Calculated properties

vanadium monoselenide (VSe) (space group P6_3/mmc), -2% biaxial strain in the (0001) plane | TASK (remark: not the ground state) | D(E) averaged from about 0.2 eV below to about 0.2 eV above EF: 0.254 states/eV per atom | mean Fermi velocity ⟨vF⟩: 1.644 10⁵ m/s | DOS spin polarization near EF: 100 % | largest atomic spin magnetic moment: 2.782 μB